Calculated properties

- Sr16PdTi15O48 (space group Fm-3m): hybrid DFT (HSE06) magnetic moment 0.0 μB per atom
- Fe10Al (space group I4/mmm, #139): DFT (r2SCAN) magnetic moment 2.3 μB per atom
- Sc2Hf3B2C4 (space group Cmcm, #63): DFT (r2SCAN) magnetic moment 0.0 μB per atom
- Ba6OSe2F6 (space group P-31m, #162): DFT (r2SCAN) magnetic moment 0.0 μB per atom